{"formula": "Cr2Rh3", "sg": "I4/mmm", "case": "neutral He interstitial, 25-atom cell", "xc": "DFT-PBEsol", "density of electronic states g(E) within roughly 0.4 eV on either side of the Fermi level [states/eV per atom]": 0.998}
{"formula": "Pt3In2", "sg": "P63/mmc", "case": "Ta substituting for In (site 2 of 3), 1 in 16", "xc": "DFT-r2SCAN", "density of electronic states g(E) within roughly 0.4 eV on either side of the Fermi level [states/eV per atom]": 0.264}
{"formula": "trigonal Mg3RhAl3Si2", "sg": "P31m", "case": "neutral silicon monovacancy (VSi), periodic cell with 54 atoms", "xc": "BEEF-vdW", "remark": "doubtful", "density of electronic states g(E) within roughly 0.4 eV on either side of the Fermi level [states/eV per atom]": 0.302}
{"formula": "hexagonal TiNi3Ge2", "sg": "P6_3/mmc", "case": "tantalum substitutional on titanium (TaTi), 1/6 substitution", "xc": "DFT-HSE06", "density of electronic states g(E) within roughly 0.4 eV on either side of the Fermi level [states/eV per atom]": 0.456}
{"formula": "tetragonal ZrCuSiP", "sg": "P4/nmm", "case": "neutral silicon monovacancy (VSi), periodic cell with 32 atoms", "xc": "DFT-PBEsol", "remark": "doubtful", "density of electronic states g(E) within roughly 0.4 eV on either side of the Fermi level [states/eV per atom]": 0.223}
{"formula": "tetragonal Y2Au3Al4Sn", "sg": "P-4m2", "case": "neutral aluminum monovacancy (VAl) (site 1 of 3), periodic cell with 40 atoms", "xc": "DFT-r2SCAN", "density of electronic states g(E) within roughly 0.4 eV on either side of the Fermi level [states/eV per atom]": 0.353}
{"formula": "hexagonal ScCuGe", "sg": "P-62m", "case": "indium substitutional on germanium (InGe) (next to 6 Cu and 3 Sc), 16.7% In doping", "xc": "AM05", "density of electronic states g(E) within roughly 0.4 eV on either side of the Fermi level [states/eV per atom]": 0.342}
{"formula": "tetragonal Y2HfIr3", "sg": "P4/mmm", "xc": "OFR2", "density of electronic states g(E) within roughly 0.4 eV on either side of the Fermi level [states/eV per atom]": 0.506}
{"formula": "Mg2YCu2Ge2", "sg": "R-3m", "case": "As substituting for Ge, 1 in 14", "xc": "DFT-HSE06", "density of electronic states g(E) within roughly 0.4 eV on either side of the Fermi level [states/eV per atom]": 0.176}
{"formula": "Pt3Si", "sg": "Pnma", "case": "Ge substituting for Si, 1 in 8", "xc": "DFT-r2SCAN", "density of electronic states g(E) within roughly 0.4 eV on either side of the Fermi level [states/eV per atom]": 0.294}
{"formula": "tetragonal TiCu6GeSe8", "sg": "I-4m2", "case": "tellurium substitutional on selenium (TeSe) (next to 3 Cu and 1 Ti), 1/16 substitution", "xc": "HSEsol", "density of electronic states g(E) within roughly 0.4 eV on either side of the Fermi level [states/eV per atom]": 0.455}
{"formula": "tetragonal ZrNi2Ge3", "sg": "I4/mmm", "xc": "DFT-PBEsol", "density of electronic states g(E) within roughly 0.4 eV on either side of the Fermi level [states/eV per atom]": 0.407}
{"formula": "orthorhombic Sc5Si2Bi", "sg": "Fmmm", "case": "antimony substitutional on silicon (SbSi), 1/8 substitution", "xc": "r2SCAN+SOC", "density of electronic states g(E) within roughly 0.4 eV on either side of the Fermi level [states/eV per atom]": 1.044}
{"formula": "tetragonal Ta2Mo3", "sg": "I4/mmm", "case": "neutral molybdenum on the tantalum site (MoTa), periodic cell with 25 atoms", "xc": "DFT-HSE06", "density of electronic states g(E) within roughly 0.4 eV on either side of the Fermi level [states/eV per atom]": 0.421}
{"formula": "orthorhombic NbCoCu", "sg": "Amm2", "case": "manganese substitutional on cobalt (MnCo) (6-fold site), 1/12 substitution", "xc": "BEEF-vdW", "density of electronic states g(E) within roughly 0.4 eV on either side of the Fermi level [states/eV per atom]": 1.263, "near-EF spin polarization [%]": -4.53, "total spin magnetic moment of the cell [Bohr magnetons]": 13.74, "max. atomic spin moment ms [Bohr magnetons]": 2.623}
{"formula": "spinel Mg2VO4", "case": "gold substitutional on magnesium (Au_Mg), 1/8 substitution", "xc": "HSEsol", "density of electronic states g(E) within roughly 0.4 eV on either side of the Fermi level [states/eV per atom]": 0.003, "total spin magnetic moment of the cell [Bohr magnetons]": 3, "max. atomic spin moment ms [Bohr magnetons]": 0.744}